the gas-phase reaction SnHI3 → SnHI2 + I / CCSD(T)//PBE0-D3(BJ) / bond dissociation enthalpy, ΔH_298 242.1 kJ mol⁻¹
gas-phase reaction Ni(CO)3(SMe2) → Ni(CO)2(SMe2) + CO / CCSD(T)//PBE0-D3(BJ) / bond dissociation enthalpy, ΔH_298 119.4 kJ mol⁻¹